Simulation summary

compound	symmetry	method	volume [Å³/atom]
ordered Cd0.5Zn0.5Te	P-4m2, tetragonal	HSE06	32.0